First-principles data

Ga4PAs2Sb (#82)
functional: GFN1-xTB (tight binding)
Voigt–Reuss–Hill shear modulus: 28.45 GPa
isotropic Young's modulus in the Voigt–Reuss–Hill (VRH) scheme: 73.63 GPa
elastic modulus C11: 86.31 GPa
elastic modulus C12: 46.64 GPa
elastic modulus C13: 46.07 GPa
elastic modulus C33: 85.82 GPa

Li2BaSnO4 (I-42m)
functional: GGA-PBEsol
Voigt–Reuss–Hill shear modulus: 31.24 GPa
isotropic Young's modulus in the Voigt–Reuss–Hill (VRH) scheme: 82.19 GPa
elastic modulus C11: 137.7 GPa
elastic modulus C12: 54.69 GPa
elastic modulus C13: 48.65 GPa